formula; case; functional; remark; distance from Bi to its nearest neighbor [Å]
extra Bi atom in FSG dielectric (SiOF) (7% F); charge +3, mean over cells' lowest sites; r²SCAN; "this method missed its lab check; the glass is a bond-switching model"; 2.33